According to DFT (PBE), Hg_In (site 3 of 3) in Al1 In3 O6 (space group R3, rhombohedral) (1 out of 12) has a net spin moment of the cell of 1 μB and a largest spin moment on one atom of 0.117 μB.